{"formula": "BaPdS2", "sg": "Cmcm", "xc": "HSE06 hybrid DFT", "calculated bandgap [eV]": 1.19}
{"formula": "Cs2RbF3", "sg": "Immm", "xc": "HSE06 hybrid DFT", "calculated bandgap [eV]": 7.28}
{"formula": "BeIn₂Po₄", "sg": "I4̄", "xc": "HSE06 hybrid DFT", "calculated bandgap [eV]": 0.86}
{"formula": "Tl₂CuSnS₄", "sg": "I4̄", "xc": "HSE06 hybrid DFT", "calculated bandgap [eV]": 1.13}
{"formula": "La₅YS₆", "sg": "C2/m", "xc": "HSE06 hybrid DFT", "calculated bandgap [eV]": 0.00}
{"formula": "K2Ti(BO3)2", "sg": "R-3m", "xc": "r2SCAN meta-GGA", "calculated bandgap [eV]": 2.32}
{"formula": "SrPdGeSi₂", "sg": "I4mm", "xc": "HSE06 hybrid DFT", "calculated bandgap [eV]": 0.00}
{"formula": "AlCrF₆", "sg": "P3̄1c", "xc": "r2SCAN+U", "calculated bandgap [eV]": 4.14}
{"formula": "MgPtZn4", "sg": "F-43m", "xc": "r2SCAN meta-GGA", "calculated bandgap [eV]": 0.00}
{"formula": "LaMg₂PtGe", "sg": "I4mm", "xc": "r2SCAN meta-GGA", "calculated bandgap [eV]": 0.00}
{"formula": "MnPtZn₂", "sg": "Pmmn", "xc": "r2SCAN meta-GGA", "calculated bandgap [eV]": 0.00}
{"formula": "V₆O₇F₅", "sg": "P1", "xc": "r2SCAN+U", "calculated bandgap [eV]": 0.06}
{"formula": "RePO₅", "sg": "C2/c", "xc": "HSE06 hybrid DFT", "calculated bandgap [eV]": 1.06}
{"formula": "KRaBiTeO₆", "sg": "P4/nmm", "xc": "HSE06 hybrid DFT", "calculated bandgap [eV]": 2.53}
{"formula": "Na₂Sr₃PaS₆", "sg": "C2/m", "xc": "HSE06 hybrid DFT", "calculated bandgap [eV]": 2.13}
{"formula": "TlCdBr₃", "sg": "Pnma", "xc": "HSE06 hybrid DFT", "calculated bandgap [eV]": 3.58}
{"formula": "Nb₂VRu", "sg": "P4/mmm", "xc": "r2SCAN meta-GGA", "calculated bandgap [eV]": 0.00}
{"formula": "Hf₂Ru₃Si₄", "sg": "C2/c", "xc": "r2SCAN meta-GGA", "calculated bandgap [eV]": 0.00}
{"formula": "GdCuW₂O₈", "sg": "P1̄", "xc": "HSE06 hybrid DFT", "calculated bandgap [eV]": 2.74}
{"formula": "Na3Np3HfS8", "sg": "R-3m", "xc": "r2SCAN meta-GGA", "calculated bandgap [eV]": 0.37}
{"formula": "Eu₃Y(PO₄)₄", "sg": "Cm", "xc": "HSE06 hybrid DFT", "calculated bandgap [eV]": 3.26}
{"formula": "Na₂USb₂S₆", "sg": "C2/m", "xc": "HSE06 hybrid DFT", "calculated bandgap [eV]": 2.11}
{"formula": "Rh₄Ga₃Sn", "sg": "I4/mmm", "xc": "r2SCAN meta-GGA", "calculated bandgap [eV]": 0.00}
{"formula": "La₂BiO₅", "sg": "P2₁/c", "xc": "HSE06 hybrid DFT", "calculated bandgap [eV]": 0.00}
{"formula": "Sc6As2PSe3", "sg": "C2/m", "xc": "r2SCAN meta-GGA", "calculated bandgap [eV]": 0.00}
{"formula": "CdZnS2", "sg": "Pmn21", "xc": "r2SCAN meta-GGA", "calculated bandgap [eV]": 1.98}
{"formula": "Cs₂AgAcCl₆", "sg": "Fm3̄m", "xc": "HSE06 hybrid DFT", "calculated bandgap [eV]": 4.82}
{"formula": "Ba₂AlSnS₅", "sg": "Cmc2₁", "xc": "HSE06 hybrid DFT", "calculated bandgap [eV]": 0.34}
{"formula": "V₄Ga₅Al", "sg": "P4/m", "xc": "r2SCAN meta-GGA", "calculated bandgap [eV]": 0.00}
{"formula": "Sr₂Zn₃Ga₂", "sg": "C2/m", "xc": "r2SCAN meta-GGA", "calculated bandgap [eV]": 0.00}
{"formula": "C₁₂H₁₀ClIN₂", "sg": "P1̄", "xc": "HSE06 hybrid DFT", "calculated bandgap [eV]": 2.52}
{"formula": "La₂MgGe₂", "sg": "P4/mbm", "xc": "HSE06 hybrid DFT", "calculated bandgap [eV]": 0.00}